First-principles data

LDA gives In2GaAl3P6 (P3m1, No. 156) (remark: doubtful: it includes the strain energy of another functional's geometry) a heat of formation of -0.4 eV per atom.
r2SCAN predicts that ilmenite-type LiAsO3 has a heat of formation of -1.8 eV per atom.
PET-OMat-S (machine-learned potential) predicts that Ta2Mo (P4/nmm, No. 129) has a heat of formation of -0.1 eV per atom.
MACE-MPA-0 (machine-learned potential) gives Cu2ZnSnSe2S2 (Cmm2, No. 35) a heat of formation of -0.4 eV per atom.
LDA gives CsTaOCl4 (C2, No. 5) (remark: doubtful: it includes the strain energy of another functional's geometry) a heat of formation of -2.1 eV per atom.
MS0 gives Ti4IrAu (P4/mmm) a heat of formation of -0.6 eV per atom.
r2SCAN+D3(BJ)-ATM gives Ti6AgIn (Pm-3, No. 200) a heat of formation of -0.1 eV per atom.
vdW-DF-cx gives Ti2Nb2N3 (I4/mmm, No. 139) (remark: doubtful: it includes the strain energy of another functional's geometry) a heat of formation of -1.7 eV per atom.
HSE06 gives NbRu5Si4 (P4/mmm, No. 123) a heat of formation of -0.8 eV per atom.
SevenNet-l3i5 (machine-learned potential) predicts that Sn2Ge3 (Imm2, No. 44) has a heat of formation of 0.0 eV per atom.
r2SCAN gives In2Ga3AlN6 (P3m1) a heat of formation of -0.5 eV per atom.
PBEsol predicts that In3PAs2 (P3m1) has a heat of formation of -0.2 eV per atom.